1. Y2V2O7 (P-1): r2SCAN+U (remark: the magnetic order is undecided) maximum local magnetic moment 1.29 μ_B, saturation magnetization 0.15 T
2. K2RuCl6 (dipotassium hexachlororuthenate) (C2/m): DFT-r2SCAN maximum local magnetic moment 1.34 μ_B, saturation magnetization 0.00 T